Task: estimate the r2SCAN+U result for triclinic Cu3Fe4V6O24(001) (space group P-1, #2).
Answer: E_surf 0.43 J m⁻²

Q: What does DFT-PBEsol give for orthorhombic TcSb2 (space group Pnnm, #58)?
A: The average volume per atom is 21.8 Å^3/atom.

Q: What does DFT-r2SCAN give for orthorhombic Ni7Te4 (space group Immm, #71)?
A: The average volume per atom is 16.9 Å^3/atom.

Task: estimate the r2SCANh result for orthorhombic perovskite YGaO3.
Answer: magnetization M 0.00 μB per atom

Task: estimate the a learned potential, on slabs that it relaxed and DFT didn't result for orthorhombic CaV3Sb4 (space group Fmmm, #69).
Answer: weighted surface energy ⟨γ⟩ from the Wulff construction (slabs optimised with an ML potential, not with DFT) 0.81 J m⁻², Wulff area fraction of the main facet family from slabs relaxed with a machine-learning potential but not with DFT 43 %, equilibrium morphology flatness from MLFF-optimised slabs without DFT re-optimisation 2.05, equilibrium crystal shape (ECS) elongation from MLFF-relaxed slabs without DFT relaxation 1.02 and equilibrium morphology sphericity (slabs optimised by ML potential, not by DFT) 0.86

Task: estimate the DFT-r2SCAN result for tetragonal BaCoIrAs2 (space group P4/nmm, #129).
Answer: formation enthalpy -0.69 eV/atom

Q: What does r2SCAN+rVV10 give for orthorhombic BaHg3ZnTe5 (space group P212121, #19)?
A: The calculated min. direct gap is 0.47 eV.

Task: estimate the DFT-r2SCAN result for monoclinic TiGeO4(11-1) (space group P2/c, #13).
Answer: IP 7.66 eV